CdRh₂S₄ in Fd3̄m / r2SCAN meta-GGA / calculated band gap 1.07 eV
sodium metaniobate (phase Q) / r2SCAN meta-GGA / calculated band gap 2.89 eV [experiment: optical gap = 3.52 eV (orthorhombic, powder, diffuse reflectance Tauc plot)]
ordered AgInTe₁.₅Se₀.₅ in C2 / HSE06 hybrid DFT / calculated band gap 0.95 eV
Ag2Mg5Cd3I12Br6 in P321 / r2SCAN+rVV10 / calculated band gap 2.63 eV
Nb9O8N in P4/mmm / r2SCAN meta-GGA / calculated band gap 0.00 eV
MgMoTeO₆ (magnesium tellurite molybdate) in P2₁2₁2 / DD-r2SCANH with spin-orbit coupling / calculated band gap 5.01 eV
PtI2 in R-3 / HSE06+D3 / calculated band gap 1.66 eV
MgZnS2 in P-4m2 / DD-r2SCANH with spin-orbit coupling / calculated band gap 4.62 eV
Na₃CuSn₂Ge₂ in Pmmn / HSE06 hybrid DFT / calculated band gap 0.43 eV
Al₆WO₁₂ in R3̄ / HSE06 hybrid DFT / calculated band gap 4.61 eV
Mg₃TiSn₂N₆ in Pmc2₁ / HSE06 hybrid DFT / calculated band gap 2.89 eV
BaPbHf₂S₆ in P2₁/m / HSEsol / calculated band gap 1.75 eV